Computed values

[r²SCAN+rVV10] BaAu2SiSe4 in I222: minimum Si–Se interatomic distance = 2.30 Å, minimum Au–Se interatomic distance = 2.45 Å, minimum Ba–Se interatomic distance = 3.37 Å
[r2SCAN] NiRh5S8 in F-43m, #216: minimum Ni–S interatomic distance = 2.19 Å, minimum Rh–S interatomic distance = 2.25 Å
[r2SCAN] W2Mn5AlB2 in P4/mbm: minimum Mn–B interatomic distance = 2.12 Å, minimum W–B interatomic distance = 2.45 Å, minimum Mn–Al interatomic distance = 2.50 Å
[r2SCAN] AgAu5Ba8 in I-4, #82: minimum Ba–Au interatomic distance = 3.28 Å, minimum Ba–Ag interatomic distance = 3.34 Å
[r2SCAN] CrZn2Al8 in C2/m: minimum Zn–Al interatomic distance = 2.73 Å, nearest-neighbour spacing d(Al–Al) = 2.75 Å, minimum Cr–Al interatomic distance = 2.75 Å
[r2SCAN] CdCsH5Rb2 in I4/mcm, #140: minimum Cd–H interatomic distance = 1.84 Å, minimum Rb–H interatomic distance = 2.95 Å, minimum Cs–H interatomic distance = 3.08 Å
[r2SCAN] SrMg2Sn in P4/nmm: minimum Mg–Sn interatomic distance = 2.94 Å, minimum Sr–Sn interatomic distance = 3.44 Å
[r2SCAN] La5NSi3 in I4/mcm, #140: minimum La–N interatomic distance = 2.36 Å, nearest-neighbour spacing d(Si–Si) = 2.53 Å, minimum La–Si interatomic distance = 3.15 Å
[r2SCAN] CrFe3Ti4 in P4/mmm, #123: minimum Ti–Fe interatomic distance = 2.55 Å, minimum Ti–Cr interatomic distance = 2.63 Å
[r2SCAN] NbPt in P4/mmm, #123: nearest-neighbour spacing d(Nb–Nb) = 2.80 Å, nearest-neighbour spacing d(Pt–Pt) = 2.80 Å
[r2SCAN] Ca4Ga5Rh9 in R-3m, #166: minimum Rh–Ga interatomic distance = 2.48 Å, minimum Ca–Rh interatomic distance = 3.05 Å, minimum Ca–Ga interatomic distance = 3.21 Å
[r2SCAN] O6PrPuRb2 in Fm-3m, #225: minimum Pu–O interatomic distance = 2.01 Å, minimum Pr–O interatomic distance = 2.38 Å, minimum Rb–O interatomic distance = 3.11 Å
[r2SCAN] CaGaRhY in Amm2, #38: minimum Rh–Ga interatomic distance = 2.53 Å, minimum Y–Rh interatomic distance = 2.96 Å, minimum Ca–Ga interatomic distance = 3.04 Å
[r2SCAN] NOZr6 in P-31c, #163: minimum Zr–N interatomic distance = 2.25 Å, minimum Zr–O interatomic distance = 2.29 Å
[r2SCAN] Au3La5 in P63/mcm, #193: minimum La–Au interatomic distance = 3.08 Å
[r2SCAN] Pd12PtZn3 in P4/mmm, #123: nearest-neighbour spacing d(Pd–Pd) = 2.73 Å, minimum Pd–Zn interatomic distance = 2.73 Å, minimum Pd–Pt interatomic distance = 2.74 Å
[r²SCAN+rVV10] C14H10ClN3O4 in P-1, #2: minimum H–N interatomic distance = 1.02 Å, minimum C–H interatomic distance = 1.08 Å, minimum C–O interatomic distance = 1.23 Å, minimum O–N interatomic distance = 1.23 Å, nearest-neighbour spacing d(C–C) = 1.38 Å, minimum C–Cl interatomic distance = 1.74 Å
[r²SCAN+rVV10] C7H6O2S5 in P21: minimum C–H interatomic distance = 1.09 Å, nearest-neighbour spacing d(C–C) = 1.36 Å, minimum C–O interatomic distance = 1.39 Å, minimum C–S interatomic distance = 1.65 Å
[r2SCAN] AuLaN in I4/mmm, #139: minimum Au–N interatomic distance = 2.21 Å, minimum La–N interatomic distance = 2.35 Å
[r2SCAN] Au12Ca2Zn5 in R-3m, #166: minimum Au–Zn interatomic distance = 2.62 Å, nearest-neighbour spacing d(Zn–Zn) = 2.69 Å, minimum Ca–Au interatomic distance = 3.25 Å
[r2SCAN] AsCe2NO in P3m1, #156: minimum Ce–N interatomic distance = 2.26 Å, minimum Ce–O interatomic distance = 2.34 Å, minimum Ce–As interatomic distance = 3.01 Å
[r2SCAN] Ga5Sn2 in C2/m, #12: nearest-neighbour spacing d(Ga–Ga) = 2.50 Å, minimum Ga–Sn interatomic distance = 2.90 Å
[r2SCAN] RhRuV in P3m1, #156: minimum V–Rh interatomic distance = 2.43 Å, minimum V–Ru interatomic distance = 2.43 Å, minimum Ru–Rh interatomic distance = 2.63 Å
[r²SCAN+rVV10] C14H6F8Si in C2/c: minimum C–H interatomic distance = 1.09 Å, minimum C–F interatomic distance = 1.33 Å, nearest-neighbour spacing d(C–C) = 1.37 Å, minimum Si–C interatomic distance = 1.86 Å